DFT results

Compound & Space group & Functional & Result \\
\hline
Pd5SiZn & P4/mmm & r²SCAN & electrons per atom (filled shells, Pd 4d) 9.4; band centre from the Fermi level (filled shells, Pd 4d) -2.80 eV; electrons per atom (filled shells, Zn 3d) 10; band centre from the Fermi level (filled shells, Zn 3d) -6.91 eV; electrons per atom (filled shells, Si 3p) 2.6; band centre from the Fermi level (filled shells, Si 3p) -4.28 eV \\
La2P4Rh3Ru & P-4m2 & r²SCAN & electrons per atom (filled shells, Rh 4d) 8.2; band centre from the Fermi level (filled shells, Rh 4d) -3.41 eV; electrons per atom (filled shells, P 3p) 3.5; band centre from the Fermi level (filled shells, P 3p) -4.57 eV \\
thallium tetrachlorogallate & P21/m & r2SCAN+rVV10 & electrons per atom (filled shells, Tl 6s) 2.0; band centre from the valence band top (filled shells, Tl 6s) -2.53 eV; electrons per atom (filled shells, Tl 6p) 0.7; electrons per atom (filled shells, Ga 4s) 0.8; band centre from the valence band top (filled shells, Ga 4s) -7.98 eV; electrons per atom (filled shells, Ga 4p) 1.5 \\
AmCs3O6Sb2 & P-3m1 & r²SCAN & electrons per atom (filled shells, Cs 5p) 5.9; band centre from the valence band top (filled shells, Cs 5p) -8.76 eV; electrons per atom (filled shells, Am 6d) 1.3; band centre from the valence band top (filled shells, Am 6d) -4.31 eV; electrons per atom (filled shells, Am 5f) 6.2; band centre from the valence band top (filled shells, Am 5f) -0.62 eV \\